Calculated properties

crystal; case; theory; remark; result
Ru(C6H6)(chd) adsorbed on Ru(10-15); chd: 1,3-cyclohexadiene; rev-vdW-DF2; some starts fell apart, so it may be short-lived; "shortest bond from adsorbate Ru to surface Ru 2.65 angstrom; shortest C–Ru bond length between adsorbate and surface 2.15 angstrom; shortest H–Ru bond length between adsorbate and surface 1.92 angstrom; longest Ru–C bond in the adsorbed species 2.40 angstrom; largest C-C bond length inside the adsorbate 1.54 angstrom; d_C–H of the adsorbed species 1.16 angstrom"
Ru(EtCp)2 adsorbed on bare RuAl(110); associative (non-dissociative) adsorption at 1.00 nm⁻²; r²SCAN+rVV10; "partly dissociated, with a bond stretched by over 18%; at best metastable, as a reacted form is lower in r2SCAN+rVV10"; "shortest adsorbate Ru–surface Ru bond length 2.89 angstrom; shortest bond from adsorbate Ru to surface Al 2.61 angstrom; shortest bond from adsorbate C to surface Ru 2.14 angstrom; shortest bond from adsorbate H to surface Ru 1.87 angstrom; largest change in Ru-C bond length on adsorption 1.493 angstrom; largest change in C-H bond length on adsorption 0.098 angstrom"